First-principles data

Calculations on an O dangling bond (backed by three Hf) near the interface of amorphous HfO$_2$ on monolayer MoS$_2$ (1.8 Å into the amorphous HfO2 from interface 1, total charge 0, reaction: O-H → bare O + H on a nearby anion) with r2SCAN+rVV10 + harmonic transition-state theory (remark: one path at one site in one model; only H's modes are counted; no tunnelling; not checked against measurements) yield a forward kinetic isotope effect, k$_H$/k$_D$, at 125 °C of 3.7, a forward kinetic isotope effect, k$_H$/k$_D$, at 400 °C of 2.4, a kinetic isotope effect on the reverse rate constant, k$_H$/k$_D$, at 125 °C of 3.2 and a kinetic isotope effect on the reverse rate constant, k$_H$/k$_D$, at 400 °C of 2.1. Calculations on a Si dangling bond (backed by three Si, a centre of the Pb family) near the interface of SiO$_2$ on Si$_{0.75}$Ge$_{0.25}$(110) coherently strained to Si (0.7 Å into the Si0.75Ge0.25 from interface 2, total charge -1, reaction: Si-H + H in a bond of the channel → bare Si + H2) with r2SCAN + harmonic transition-state theory (remark: one path at one site in one model; the bonds that change differ from those named; a lower spin state wasn't relaxed; only H's modes are counted; no tunnelling; the same calculation in HSE06 missed its lab check) yield a forward kinetic isotope effect, k$_H$/k$_D$, at 125 °C of 1.3, a forward kinetic isotope effect, k$_H$/k$_D$, at 400 °C of 1.2, a kinetic isotope effect on the reverse rate constant, k$_H$/k$_D$, at 125 °C of 1.7 and a kinetic isotope effect on the reverse rate constant, k$_H$/k$_D$, at 400 °C of 1.6. With r2SCAN + harmonic transition-state theory, we obtain for a Si dangling bond (backed by two Si and one Ge, a model of the Pb1 centre) near the interface of SiO$_2$ on Si$_{0.5}$Ge$_{0.5}$(001) coherently strained to Si (1.0 Å into the Si0.5Ge0.5 from interface 1, total charge 0, reaction: Si• + HCl → Si-Cl + H) (remark: one path at one site in one model; a route with other bond changes is lower; only H's modes are counted; no tunnelling; not checked against measurements) a forward kinetic isotope effect, k$_H$/k$_D$, at 125 °C of 4.3, a forward kinetic isotope effect, k$_H$/k$_D$, at 400 °C of 2.4, a kinetic isotope effect on the reverse rate constant, k$_H$/k$_D$, at 125 °C of 1.3 and a kinetic isotope effect on the reverse rate constant, k$_H$/k$_D$, at 400 °C of 1.4.